Computed values

## ZnBaGeSe4 (space group Ama2)
r²SCAN results
formation energy per atom: -1.12 eV atom⁻¹

## Nb3TiC4 (space group Cmmm)
r²SCAN results
formation energy per atom: -0.74 eV atom⁻¹

## Sn3In2Pr3 (space group Cmcm)
r²SCAN results
formation energy per atom: -0.78 eV atom⁻¹

## ordered Mg0.5Cd0.5Se (space group Pna2_1)
r²SCAN+rVV10 results
formation energy per atom: -1.09 eV atom⁻¹

## L21 Co2MnTi
r²SCAN results
formation energy per atom: -0.38 eV atom⁻¹

## Nb2RbPS10 (space group Pc)
HSEsol results
formation energy per atom: -0.88 eV atom⁻¹

## WMg2O5 (space group Cmcm)
r²SCAN results
formation energy per atom: -2.66 eV atom⁻¹

## V3TiO9 (space group C2/m)
r²SCAN+U results
formation energy per atom: -2.53 eV atom⁻¹

## Pt3TiSc2 (space group P4/mmm)
revTPSS results
formation energy per atom: -1.02 eV atom⁻¹

## Lu2ZrO5 (space group C2/m)
r²SCAN results
formation energy per atom: -3.77 eV atom⁻¹

## Th3RhTe2 (space group C2/m)
r²SCAN+rVV10 results
formation energy per atom: -1.19 eV atom⁻¹

## La2SI2 (space group R-3m)
rev-vdW-DF2 results
formation energy per atom: -1.83 eV atom⁻¹